With r²SCAN+rVV10, we obtain for ScSb3Te6 [R-3m] a heat of formation of -0.45 eV atom⁻¹.